Simulation summary

- the gas-phase reaction RuCl2(CO)3 → RuCl(CO)3 + Cl: a collision-limit estimate on r2SCAN-D4//PBE0-D3(BJ) with Lindemann falloff (remark: not checked against measurements) log10 of an upper bound on the rate constant in s⁻¹ (300 °C, in 100 Pa of N2) -11.3